[DFT-r2SCAN] cubic rubidium lithium yttrium chloride Rb2LiYCl6 (Fm-3m, cubic): computed band gap = 5.51 eV
[DFT-r2SCAN] orthorhombic Ga4P3As (Amm2, orthorhombic): computed band gap = 1.67 eV [lab value: GaP0.75As0.25 (alloy, F-43m): band gap = 2.12 eV (300 K, indirect, single-crystal epitaxial film, optical measurement)]
[DFT-HSE06] tetragonal strontium thioaluminate (SrAl2S4) (I422, tetragonal): computed band gap = 4.95 eV
[DFT (LDA)] tetragonal potassium rubidium vanadium oxide KRb2VO4 (I-42m, tetragonal), P = 2.5 GPa: computed band gap = 3.54 eV
[DFT-r2SCAN] trigonal In3BN3P (P3m1, trigonal), biaxial ε_∥ = -1%, (11-20) plane: computed band gap = 0.00 eV
[HISS] hexagonal intermetallic Ru2Pt (P-62m, hexagonal), cell parameters taken from Ru2Ni: computed band gap = 0.00 eV
[DFT-HSE06] La3CuSnSe7 (P63), +1.2% biaxial strain in the (0001) plane: computed band gap = 2.30 eV
[DFT-HSE06] trigonal PdCsO6I (P312, trigonal): computed band gap = 3.37 eV